Computed values

Compound, Space group, System, Functional, Remark, ΔE_B(Ba 3d) relative to Ba_Hf (q = -2) [eV]
monoclinic HfO2, #14, "barium–fluorine defect pair (Ba_Hf–F_i), charge -1, on the O site with 3 Hf at 2.04 to 2.14 Å, atom: Ba with 7 O at 2.41 to 2.70 Å and 1 F at 2.42 Å, part of the defect", HSE06 ΔSCF on r²SCAN geometries, "such values missed their lab check, which had only other elements", 0.48